DFT results

With LAK on r²SCAN geometries, we obtain for a Zn atom (bonded to 4 O at 1.96 to 2.14 Å) in a-Ga-Zn-O (cation ratio Ga:Zn = 1:5) (defect-free, quenched sample 7) (remark: such values missed their lab check; a learned potential made the glass; the sign means little, as η is near 1) a ⁶⁷Zn NQCC (C_Q) of 21.9 MHz.